Simulation summary

monoclinic HfO₂ (space group P2₁/c, No. 14), fluorine dopant on an oxygen site neighboring a lanthanum dopant on a hafnium site, charge +1, spin 1/2, on the O site with 3 Hf at a mean 2.08 Å, about C1 symmetry, nucleus: Hf with 7 O at 2.02 to 2.28 Å, 3.92 Å from the atom with the most spin by HSE06 (remark: the isotropic part lacks core polarization) → isotropic ¹⁷⁷Hf hyperfine coupling a 4.01 MHz, axial ¹⁷⁷Hf hyperfine coupling b (A∥ = a + 2b) 3.29 MHz